hexagonal LuNi5 in P6/mmm, no. 191, (10-10)-oriented surface by DFT (r2SCAN) (remark: on the LuNi side of (10−10), O nearest to Lu, H to Ni) -> kinetic barrier to dissociation of surface-bound H2O with the r2SCAN meta-GGA 0.11 eV, ETS for H2O dissociation in r2SCAN -0.776 eV
NpRuGa2 in P21/m, (120) surface by DFT (r2SCAN) (remark: on (120), O next to Np, H to Np and Ru) -> kinetic barrier to dissociation of surface-bound H2O with the r2SCAN meta-GGA 0.51 eV, r2SCAN dissociative adsorption energy of H2O (adjacent fragments) -1.41 eV, ETS for H2O dissociation in r2SCAN -0.344 eV
tetragonal Ti2TaSi2 in P4/mbm, no. 127, (211)-oriented surface by DFT (r2SCAN) (remark: on (211), O next to Ta and Ti, H to Si and Ti) -> kinetic barrier to dissociation of surface-bound H2O with the r2SCAN meta-GGA 0.26 eV, ETS for H2O dissociation in r2SCAN -1.033 eV
rhombohedral HfZrN2 in R-3m, no. 166, (10-14)-oriented surface by DFT (r2SCAN) (remark: on (10−14), O next to Zr, H to N and Zr) -> kinetic barrier to dissociation of surface-bound H2O with the r2SCAN meta-GGA 0.24 eV, ETS for H2O dissociation in r2SCAN -0.459 eV